Calculated properties

Q: What does r²SCAN molecular dynamics give for the recoil ejection of HfF from the surface of monoclinic HfO<sub>2</sub>(-111), initially bare, with O replaced by 2 F at 0.8 per nm² (outward-normal kick to the whole HfF group incl. shared ligands, 6 Hf-O and 2 F-Hf bonds to the surface, Hf 1.59 Å below the highest atom, 1.31 nm² cell, 0 K) (remark: not checked against measurements; it probably comes clear as an ion, and the cost of making it neutral is counted; may be off, as the trajectory didn't conserve energy well)?
A: The outward E<sub>kin</sub> of HfFO<sub>2</sub> after escape (estimate for 22.75 eV recoil) is 0.64 eV.